Computed values

cubic Li2PbIn in Fm-3m, #225 by PBEsol+D3(BJ) => DOS within ~0.2 eV of EF 0.287 states/eV per atom, Fermi velocity averaged over the Fermi surface 12.31 10⁵ m/s
rhombohedral Ti4WC5 in R-3m, #166 by r²SCAN => DOS within ~0.2 eV of EF 0.221 states/eV per atom
Bi-IV in Cmce, +0.8% biaxial strain in the (001) plane by GGA-PBEsol => DOS within ~0.2 eV of EF 0.539 states/eV per atom, ΔE vs. the undeformed cell 0.788 meV/atom, mean in-plane stress σ∥ (positive = tensile) 0.669 GPa
rock-salt TiC in Fm-3m by rev-vdW-DF2 => DOS within ~0.2 eV of EF 0.147 states/eV per atom
hexagonal TaSnS2Te2 in P-6m2, #187 by GGA-PBE => DOS within ~0.2 eV of EF 0.565 states/eV per atom
orthorhombic CoPd2Ni in Cmmm, #65 by GGA-PBE => DOS within ~0.2 eV of EF 1.447 states/eV per atom, Fermi velocity averaged over the Fermi surface 2.433 10⁵ m/s, spin polarization ratio near the Fermi energy -77.04 %, highest spin moment of any atom 1.971 μB, directionally averaged bare plasma frequency 5.960 eV, ρ0λ averaged over transport directions 6.606 10⁻¹⁶ Ω m²
NiAl7 in I4/mmm by r²SCAN => DOS within ~0.2 eV of EF 0.302 states/eV per atom
orthorhombic RuCoNiSi6 in Imm2, #44, biaxially strained by +1% in the (001) plane by GGA-PBE => DOS within ~0.2 eV of EF 0.393 states/eV per atom, ΔE vs. the undeformed cell 2.012 meV/atom, mean in-plane stress σ∥ (positive = tensile) 2.160 GPa
orthorhombic ordered NiGe0.5Si0.5 in Pmn2_1, #31, biaxially strained by +3% in the (001) plane by GGA-PBEsol => DOS within ~0.2 eV of EF 0.281 states/eV per atom
rhombohedral ordered Hf0.6Zr0.4C in R-3m, #166, [0001], [1-100] shear strain component = +1.8% by revPBE => DOS within ~0.2 eV of EF 0.142 states/eV per atom
MgCu2-type LuAl2 by r²SCAN => DOS within ~0.2 eV of EF 0.530 states/eV per atom, G_VRH 71.69 GPa, aggregate Young's modulus Y (VRH) 170.7 GPa, C11 202.6 GPa, C12 36.42 GPa, C44 64.95 GPa
monoclinic Fe3Co2Pd5 in C2/m, #12, biaxially strained by -0.8% in the (100) plane by LDA => DOS within ~0.2 eV of EF 0.987 states/eV per atom, spin polarization ratio near the Fermi energy -71.08 %, highest spin moment of any atom 2.936 μB